Calculated properties

## Hf(NEtMe)4 adsorbed on fluorinated β-Ga2O3(010), with 2.9 terminal F and 8.7 bridging F per nm², molecular adsorbate, areal density 0.49 nm⁻²
r2SCAN+rVV10 results
remark: the surface is metastable, as it has a lower form; a bond of the surface opens
net Bader charge on the adsorbate: 0.58 e
vacuum level shift on adsorption: -1.24 eV

## Al(CH$_{3}$)$_{2}$ClI adsorbed on Al/Cu-terminated η2-CuAl(001) (axes b < c < a)
rev-vdW-DF2 results
net Bader charge on the adsorbate: -0.87 e
work function change on adsorption (one adsorbate per 1.23 nm²): 0.17 eV
highest harmonic wavenumber of the adsorbate: 3014 cm-1

## MoCp(CO)2(NO) adsorbed on Mo(321) precovered with 10.8 O per nm², lateral cell area: 1.67 nm²
rev-vdW-DF2 results
net Bader charge on the adsorbate: -2.67 e
work function change on adsorption: -0.15 eV
highest harmonic wavenumber of the adsorbate: 3165 cm-1

## SiH$_{2}$I$_{2}$ adsorbed on (112)-oriented, Si-terminated tetragonal WSi$_{2}$ after predeposition of 14.5 Si atoms per nm², lateral cell area: 1.24 nm²
rev-vdW-DF2 results
remark: the surface itself rearranges; the layer rearranges into a lower form than its reference; an adsorbed state may be short-lived; the search may have missed a lower arrangement of the layer
net Bader charge on the adsorbate: -0.02 e
work function change on adsorption: -0.06 eV
highest harmonic wavenumber of the adsorbate: 2180 cm-1

## AlH(acac) adsorbed on the Pt(111) surface, acac: acetylacetonate
rev-vdW-DF2 results
remark: a pose with a barely broken bond is lower; some starts fell apart, so it may be short-lived
net Bader charge on the adsorbate: 0.72 e
work function change on adsorption (one adsorbate per 1.29 nm²): -0.75 eV
highest harmonic wavenumber of the adsorbate: 3045 cm-1

## SiH$_{3}$ on Rh(211) with 5.6 preadsorbed Cl atoms per nm², lateral cell area: 1.07 nm²
rev-vdW-DF2 results
remark: an adsorbed state may be short-lived
net Bader charge on the adsorbate: 0.67 e
work function change on adsorption: -0.17 eV
highest harmonic wavenumber of the adsorbate: 1676 cm-1

## COOH adsorbed on Ru(10-15) precovered with 1.8 (Cp) per nm², 1.69 nm² cell
rev-vdW-DF2 results
net Bader charge on the adsorbate: -0.53 e
work function change on adsorption: -0.09 eV
highest harmonic wavenumber of the adsorbate: 3457 cm-1

## Co(CO)3(NO) adsorbed on bare monoclinic ZrO2(-111), coverage 0.75 per nm², intact
r2SCAN+rVV10 results
net Bader charge on the adsorbate: -0.17 e
vacuum level shift on adsorption: 0.51 eV

## ZrCl$_{4}$ adsorbed on an amorphous Si$_{3}$N$_{4}$ surface carrying 4.3 F and 4.3 NH per nm², molecular adsorbate, areal density 0.86 nm⁻²
r2SCAN+rVV10 results
remark: one small patch, and a learned potential made the glass; the surface is metastable, as it has a lower form
net Bader charge on the adsorbate: -0.05 e
vacuum level shift on adsorption: 1.15 eV

## iPrOH adsorbed on hydroxylated monoclinic HfO2(-111), with 2.3 terminal OH, 2.3 bridging OH and 2.3 H2O per nm², coverage 0.76 per nm², intact
r2SCAN+rVV10 results
net Bader charge on the adsorbate: 0.03 e
vacuum level shift on adsorption: -0.50 eV

## EtSH adsorbed on hydroxylated α-Al2O3(0001), with 5.1 terminal OH and 5.1 bridging OH per nm², coverage 0.73 per nm², intact
r2SCAN+rVV10 results
net Bader charge on the adsorbate: 0.06 e
vacuum level shift on adsorption: -0.38 eV

## Al(CH$_{3}$)$_{2}$Cl adsorbed on the PF$_{3}$-precovered (3.3 nm⁻²), Al/Co-terminated CoAl(110) surface, lateral cell area: 0.91 nm²
rev-vdW-DF2 results
remark: an adsorbate has partly split
net Bader charge on the adsorbate: 0.03 e
work function change on adsorption: -0.18 eV
highest harmonic wavenumber of the adsorbate: 3047 cm-1

## Ti(N(CH3)2)2Cl2 adsorbed on Al-terminated γ-TiAl(110) precovered with 7.3 CH3 per nm², 1.37 nm² cell
rev-vdW-DF2 results
remark: the surface itself rearranges; the layer rearranges into a lower form than its reference; an adsorbed state may be short-lived
net Bader charge on the adsorbate: -0.02 e
work function change on adsorption: 0.30 eV
highest harmonic wavenumber of the adsorbate: 3026 cm-1

## SiH$_{2}$Cl$_{2}$ adsorbed on the Ru/Si-terminated (110) facet of RuSi with CsCl-type structure at an Si precoverage of 14.4 per nm², lateral cell area: 0.97 nm²
rev-vdW-DF2 results
net Bader charge on the adsorbate: -0.04 e
work function change on adsorption: -0.12 eV
highest harmonic wavenumber of the adsorbate: 2211 cm-1

## atomic Ir adsorbed on Al/Ir-terminated IrAl(110) precovered with 4.9 AlCl per nm², lateral cell area: 1.02 nm²
rev-vdW-DF2 results
remark: the layer rearranges into a higher form than its reference, and a lower one may exist
net Bader charge on the adsorbate: -2.04 e
work function change on adsorption: -0.12 eV
highest harmonic wavenumber of the adsorbate: 157 cm-1

## SiMe3(NHSiMe3) adsorbed on chlorinated rutile TiO2(110), with 2.6 terminal Cl and 2.6 bridging Cl per nm², molecular adsorbate, areal density 0.87 nm⁻²
r2SCAN+rVV10 results
net Bader charge on the adsorbate: 0.09 e
vacuum level shift on adsorption: -0.41 eV

## CH$_{3}$CH$_{2}$CH on the θ-CuAl$_{2}$(101) surface terminated by Al and Cu
rev-vdW-DF2 results
net Bader charge on the adsorbate: -1.16 e
work function change on adsorption (one adsorbate per 1.41 nm²): -0.21 eV
highest harmonic wavenumber of the adsorbate: 3004 cm-1

## Ni(CO)$_{4}$ on Al/Ni-terminated NiAl(110) in the presence of preadsorbed hydrogen (10.7 × 10¹⁴ atoms/cm²), lateral cell area: 0.94 nm²
rev-vdW-DF2 results
remark: the layer rearranges into a higher form than its reference, and a lower one may exist
net Bader charge on the adsorbate: -0.82 e
work function change on adsorption: 0.41 eV
highest harmonic wavenumber of the adsorbate: 2053 cm-1

## N$_{2}$ on the fluorinated (111) surface of bixbyite In$_{2}$O$_{3}$ carrying 3.4 bridging F atoms per nm², molecular adsorbate, areal density 0.56 nm⁻²
r2SCAN+rVV10 results
net Bader charge on the adsorbate: 0.01 e
vacuum level shift on adsorption: -0.11 eV

## CO$_{2}$ on the fluorinated rutile SnO$_{2}$(110) surface carrying 4.7 terminal and 4.7 bridging F atoms per nm², molecular adsorbate, areal density 0.78 nm⁻²
r2SCAN+rVV10 results
net Bader charge on the adsorbate: 0.00 e
vacuum level shift on adsorption: -0.03 eV

## Ta(NtBu)(NEt2)3 adsorbed on bare In0.5Ga0.5As(110), molecular adsorbate, areal density 0.51 nm⁻²
r2SCAN+rVV10 results
remark: the alloy is an ordered stand-in
net Bader charge on the adsorbate: 0.04 e
vacuum level shift on adsorption: -1.00 eV

## atomic iodine on the Ni-terminated (100) surface of δ-Ni$_{2}$Si (lattice axes b < a < c), precovered with 5.7 CO per nm², lateral cell area: 1.05 nm²
rev-vdW-DF2 results
remark: the layer rearranges into a higher form than its reference, and a lower one may exist
net Bader charge on the adsorbate: -0.22 e
work function change on adsorption: -0.06 eV
highest harmonic wavenumber of the adsorbate: 126 cm-1

## Ti(N(CH3)2)2Cl2 adsorbed on Si-terminated C54-TiSi2(111) precovered with 7.3 CH3 per nm², 1.36 nm² cell
rev-vdW-DF2 results
remark: the surface itself rearranges; the layer rearranges into a lower form than its reference; an adsorbed state may be short-lived; the layer has a lower arrangement that the search missed; may include a further rebuilding of the surface
net Bader charge on the adsorbate: -0.01 e
work function change on adsorption: -0.12 eV
highest harmonic wavenumber of the adsorbate: 3027 cm-1

## Si$_{2}$Cl$_{6}$ on NiSi(111) (Ni/Si termination) precovered by N,N′-diisopropylacetamidinate at 1.3 per nm², 1.54 nm² cell, iPr-amd: N,N'-diisopropylacetamidinate
rev-vdW-DF2 results
net Bader charge on the adsorbate: -0.04 e
work function change on adsorption: 0.18 eV
highest harmonic wavenumber of the adsorbate: 591 cm-1

## adsorbed AlF$_{2}$ on Al/Ru-terminated RuAl(110)
rev-vdW-DF2 results
net Bader charge on the adsorbate: 0.28 e
work function change on adsorption (one adsorbate per 1.01 nm²): 0.69 eV
highest harmonic wavenumber of the adsorbate: 816 cm-1

## SiHCl3 adsorbed on Si-terminated MnP-type RhSi(011) (axes b < a < c) precovered with 12.6 Si per nm², 1.58 nm² cell
rev-vdW-DF2 results
remark: the search may have missed a lower arrangement of the layer
net Bader charge on the adsorbate: -0.07 e
work function change on adsorption: 0.13 eV
highest harmonic wavenumber of the adsorbate: 2214 cm-1

## N/GaAs(110) (atomic adsorption, surface precovered with one OH per top Ga and one H per top As), adsorbate density 0.74 nm^-2
r2SCAN+rVV10 results
remark: the surface is metastable, as it has a lower form; at best metastable, as a reacted form is lower in r2SCAN+rVV10; a bond of the surface opens
net Bader charge on the adsorbate: -1.39 e
vacuum level shift on adsorption: 0.24 eV
magnitude of the adsorbate's Hirshfeld spin moment: 0.38 μB

## H$_{2}$ on GaN(0001) terminated by a 3:1 mix of OH and H$_{2}$O on the top Ga atoms, molecular adsorbate, areal density 0.95 nm⁻²
r2SCAN+rVV10 results
remark: the slab has an unscreened polarization field; the surface is metastable, as it has a lower form
net Bader charge on the adsorbate: 0.00 e
vacuum level shift on adsorption: 0.00 eV

## SiHCl$_{2}$ at Si-terminated MoSi$_{2}$(112) (tetragonal polymorph) precovered by 9.7 CO per nm², lateral cell area: 1.24 nm²
rev-vdW-DF2 results
remark: the surface itself rearranges; the layer rearranges into a higher form than its reference, and a lower one may exist; an adsorbed state may be short-lived; the layer has a lower arrangement that the search missed; may include a further rebuilding of the surface
net Bader charge on the adsorbate: -0.02 e
work function change on adsorption: -0.27 eV
highest harmonic wavenumber of the adsorbate: 2173 cm-1

## CH3C(CH2)(CH3)N adsorbed on Si-terminated Mo3Si(110) precovered with 14.8 Si per nm², 1.35 nm² cell
rev-vdW-DF2 results
remark: the surface itself rearranges; an adsorbed state may be short-lived; the layer has a lower arrangement that the search missed
net Bader charge on the adsorbate: -2.10 e
work function change on adsorption: -0.41 eV
highest harmonic wavenumber of the adsorbate: 3012 cm-1

## Ir(cod)Cp adsorbed on Ir(211) precovered with 7.7 NH per nm², 1.82 nm² cell, cod: 1,5-cyclooctadiene
rev-vdW-DF2 results
net Bader charge on the adsorbate: 0.03 e
work function change on adsorption: -0.13 eV
highest harmonic wavenumber of the adsorbate: 3095 cm-1

## Al(CH$_{3}$)$_{2}$ on Al/Sc-terminated Al$_{3}$Sc(111) in the presence of preadsorbed bromine (8.6 × 10¹⁴ atoms/cm²), lateral cell area: 1.16 nm²
rev-vdW-DF2 results
remark: the layer rearranges into a higher form than its reference, and a lower one may exist; an adsorbed state may be short-lived
net Bader charge on the adsorbate: 0.81 e
work function change on adsorption: 0.01 eV
highest harmonic wavenumber of the adsorbate: 3010 cm-1